Simulation summary

We ran PBEsol on O diffusion along the Σ13 (510)[001] symmetric tilt grain boundary in fcc Cu (remark: the same calculation in r2SCAN missed its lab check) and found that its interstitial O migration energy along [001] is 0.33 eV and its interstitial O migration energy along [1-50] is 1.44 eV.